Calculated properties

MnGa4 (110) (Im-3m), another cut, no spin / r2SCAN / surface energy: 1.42 J/m2
BaZn2Si2O7 (Cmcm) / r2SCAN / formation energy: -2.68 eV/atom